1. tetragonal WCo<sub>3</sub>Si<sub>5</sub> in I-4m2: PET-OMat-S (machine-learned potential) lowest optical phonon at the zone centre (negative if imaginary) 119.5 cm⁻¹
2. trigonal Co<sub>2</sub>Pt<sub>7</sub> in P-31m: DFT-r2SCAN transverse speed of sound in a polycrystal 2.220 km/s, elastic Debye temperature 303.4 K
3. tetragonal MgHfYAg in P4mm: DFT-r2SCAN volume 23 Å³/atom
4. rhombohedral LaLuAsBi in R3m: DFT-PBEsol formation energy -1.2 eV/atom